We ran rev-vdW-DF2 on Al(CH2CHCH2)I2(ads) on NiAl(100) with Al termination and found that its shortest bond from adsorbate Al to surface Al is 2.51 Å, its shortest bond from adsorbate C to surface Al is 2.01 Å, its shortest bond from adsorbate I to surface Al is 2.73 Å, its Al-C bond length within the adsorbate is 1.99 Å, its longest C-C bond length within the adsorbate is 1.55 Å and its longest Al-I bond length within the adsorbate is 2.90 Å.